Calculations on a surface Hf atom (bonded to 6 O, and to O of the adsorbate; 1.8 Å below the adsorbate-free surface's top heavy atom) beside the adsorbed product of the step O-H* + O-Ti(OiPr)3* → (O)2Ti(OiPr)2* + iPrOH (earlier: Ti(OiPr)4 binds at O-H and loses OiPr as iPrOH) on OH-terminated m-HfO$_{2}$($\bar{1}$11) (terminal OH: 2.3 nm⁻², bridging OH: 2.3 nm⁻²) (coverage 0.76 per nm²) with HSE06 ΔSCF on r2SCAN+rVV10 geometries (remark: its lab check passed, but had no case like this; the product may have lower forms; less sure for a transition metal in a compound) yield a core-level Hf 4f7/2 binding-energy shift (relative to the substrate's own line) of 0.10 eV.